Computed values

VCu3 (space group I4/mmm) by DFT (PBEsol) → density of states within about 0.4 eV of the Fermi level 0.651 states/eV per atom, highest zone-centre vibration of the computed cell 285.8 cm⁻¹
SrCaRu2SiGe (space group P4mm) by rev-vdW-DF2 → density of states within about 0.4 eV of the Fermi level 0.460 states/eV per atom, energy of mixing from SrCaRu2Ge2 and SrCaRu2Si2 in the P4mm structure -4.742 meV/atom
Hf6C (space group P-31m) by HSE06 hybrid DFT → density of states within about 0.4 eV of the Fermi level 0.487 states/eV per atom
Ga2AlNAs2 (space group Cm) by TM → density of states within about 0.4 eV of the Fermi level 0.089 states/eV per atom
CoGe2 (space group Cmce), (100) plane strained biaxially by +3%, remaining dimensions unchanged by DFT (PBEsol) → density of states within about 0.4 eV of the Fermi level 0.521 states/eV per atom, energy relative to the unstrained cell 25.08 meV/atom, mean in-plane stress, positive in tension 8.834 GPa
Ti3MoWAl (space group I4/mmm) by HSE06 hybrid DFT → density of states within about 0.4 eV of the Fermi level 0.721 states/eV per atom
BaSrLa2Zn4Si4 (space group C2/m) by SOGGA → density of states within about 0.4 eV of the Fermi level 0.463 states/eV per atom, energy of mixing from BaLaZn2Si2 and SrLaZn2Si2 in the P-3m1 structure 4.140 meV/atom
HfTi4S4Se6 (space group P3m1), [1-100] axis strained uniaxially by -2.4% by HSE06+D3(BJ) → density of states within about 0.4 eV of the Fermi level 0.168 states/eV per atom, energy relative to the unstrained cell 5.090 meV/atom, uniaxial stress, positive in tension -3.445 GPa
PbSi7C2Ge6 (space group Imm2), [001] axis strained uniaxially by -0.8% by DFT-LDA → density of states within about 0.4 eV of the Fermi level 0.215 states/eV per atom
TaNbCo6Al4 (space group I4/mmm) by HSE06 hybrid DFT → density of states within about 0.4 eV of the Fermi level 0.343 states/eV per atom, highest zone-centre vibration of the computed cell 416.9 cm⁻¹, energy of mixing from NbCo3Al2 and TaCo3Al2 in the P4/mmm structure -0.323 meV/atom
Zr6C (space group P-31m) by HSE06 hybrid DFT → density of states within about 0.4 eV of the Fermi level 0.615 states/eV per atom
B5AlAs2Sb4 (space group P3m1) by HSE06 hybrid DFT → density of states within about 0.4 eV of the Fermi level 0.109 states/eV per atom
Ni3PdAg (space group C2/c) by DFT (PBEsol) (remark: doubtful: it relaxed to a cell whose proportions differ from the given one's by over 8%) → density of states within about 0.4 eV of the Fermi level 1.422 states/eV per atom, spin polarisation near the Fermi level -58.02 %, shear modulus (Hill average) 66.47 GPa, Young's modulus (Hill average) 178.3 GPa, highest zone-centre vibration of the computed cell 276.5 cm⁻¹, largest spin moment on one atom 0.693 μB
Zr3Pd5AuAl3 (space group Imm2) by AM05 → density of states within about 0.4 eV of the Fermi level 0.555 states/eV per atom
PtNi4 (space group I4/m) by r2SCAN meta-GGA → density of states within about 0.4 eV of the Fermi level 1.139 states/eV per atom, spin polarisation near the Fermi level -71.68 %, largest spin moment on one atom 0.820 μB
Ti7MnGe4 (space group C2/m), -0.8% isotropic strain within the (001) plane by HSE06 hybrid DFT → density of states within about 0.4 eV of the Fermi level 0.516 states/eV per atom, energy relative to the unstrained cell 2.317 meV/atom, mean in-plane stress, positive in tension -3.118 GPa